Calculated properties

barium zinc orthosilicate (I-4)
functional: DFT-r2SCAN
formation energy: -2.75 eV per atom